Compound; Space group; Theory; Alloy formation energy referenced to the Fd3̄m phases of silicon and tin [meV atom⁻¹]
zinc-blende SnSi; -; GFN1-xTB (tight binding); 230.8
Sn₅Si₃; P4̄3m, cubic; PBEsol; 135.7